Computed values

| crystal | space group | case | method | remark | mean electron effective mass [m_e] | lab value |
|---|---|---|---|---|---|---|
| SrCaO₂ | R3̄m, no. 166 | +2% equibiaxial strain in (0001) | DFT-PBEsol | - | 0.53 | - |
| Ba2LaTaO6 | R-3 | -0.75% uniaxial strain along [1-100] | DFT-PBEsol | doubtful | 0.74 | - |
| low quartz (silica) | - | applied [0001]–[112̄0] shear of +4.5% | DFT-HSE06 | - | 0.51 | SiO2 (amorphous): electron mass = 0.5 m_e (film, tunnelling effective mass, thermally grown thin oxide, Fowler-Nordheim tunnelling) |
| SrZnSSe | R3m, no. 160 | - | DFT-PBEsol | - | 0.15 | - |
| RbHg₂GaTe₄ | I222, no. 23 | - | DFT (LDA) | - | 0.17 | - |
| SrCdW₂O₈ | I4̄, no. 82 | - | DFT-r2SCAN | - | 0.94 | - |
| ZrTi₃Ni₄In₂Sb₂ | C2, no. 5 | - | DFT-PBEsol | doubtful | 0.63 | - |
| cyclohexasulfur (sulfur) | - | external pressure of 1 GPa | rev-vdW-DF2 | - | 0.69 | - |
| Mg₂CdHgTe₄ | I4̄, no. 82 | (001) in-plane biaxial strain of +3%, no out-of-plane cell relaxation | DFT-r2SCAN | - | 0.14 | - |
| Ag₃LaGa₂O₆ | C2/m, no. 12 | -1% uniaxial deformation along [100] | DFT-r2SCAN | - | 0.40 | - |
| Pb₂ZnS₂Se | Cmc2₁, no. 36 | -0.5% equibiaxial strain in (001) | DFT-PBEsol | - | 0.37 | - |
| Ga₂Al₂PAs₃ | P3m1, no. 156 | +2% uniaxial deformation along [0001] | DFT-HSE06 | - | 0.32 | - |
| AgHF2 | P63/mmc | +0.8% biaxial strain in the (0001) plane | DFT-PBEsol | - | 0.55 | - |
| Al₃Ga₃S₆TeSe₂ | Cm, no. 8 | +3% equibiaxial strain in (001) | r2SCAN+rVV10 | - | 0.29 | - |
| InSiTe₃ | - | atomically thin sheet, biaxial in-plane strain ε = +3% | GLLB-SC | - | 0.36 | - |
| C2H8FN4O4P | Cc | -0.5% uniaxial strain along [001] | HSE06+D3 | - | 3.20 | - |
| C10H6O2 | P-1 | - | r2SCAN+D3(BJ) | - | 2.19 | - |
| CH₇P₇S₄ | Pc, no. 7 | - | HSE06+D3(BJ) | - | 1.87 | - |
| Ag₃AuO₆ | P1, no. 1 | - | DFT-PBEsol | - | 0.90 | - |
| GaAl₇P₂As₆ | Pm, no. 6 | -1% equibiaxial strain in (100) | TASK | - | 0.32 | - |
| AlB₄N₅ | I4̄, no. 82 | [001] axis strained by +3%, remaining dimensions unchanged | DFT-HSE06 | - | 0.40 | - |
| manganese niobate (MnNb₂O₆) | P4₂/mnm, no. 136 | - | r2SCAN+rVV10 | doubtful | 1.27 | - |
| ScGeNO2 | Imma | - | r2SCAN+rVV10 | - | 0.90 | - |
| K₂HgSiTe₄ | P4/nbm, no. 125 | P4̄2m ordered phase, 100% dissimilar pairs | DFT-PBEsol | doubtful | 0.18 | - |
| Bi2Al2Te3S3 | Pm | - | r2SCAN+D3(BJ) | - | 0.26 | - |
| KAuS2O8 | P-1 | - | HLE16 | doubtful | 7.52 | - |
| C₁₈H₁₀Cl₂O₂S₂ | P1̄, no. 2 | external pressure of 0.5 GPa | vdW-DF-cx | doubtful | 5.80 | - |
| β′-molybdenum(VI) oxide | - | - | DFT-r2SCAN | - | 0.50 | - |
| NiPtO₄ | P3̄m1, no. 164 | - | r2SCAN+SOC | - | 1.27 | - |
| Ba₄PBiS | I4mm, no. 107 | - | DFT-PBEsol | - | 0.26 | - |
| skippenite (Bi₂Se₂Te) | - | +2.4% uniaxial deformation along [0001] | mBJ | - | 0.18 | - |
| In₂AlBN₄ | Pm, no. 6 | - | DFT-r2SCAN | - | 0.21 | - |